DFT results

| Formula | Symmetry | Theory | Result |
|---|---|---|---|
| Ni₅Cr | P4/mmm | PBEsol+SOC | net magnetic moment μ 0.32 μB/atom |
| Al₃B₅N₅P₃ | P3m1 | rev-vdW-DF2 | E_form -0.31 eV/atom |